[HSE] AuLuSe2 (No. 62): calculated band gap = 1.88 eV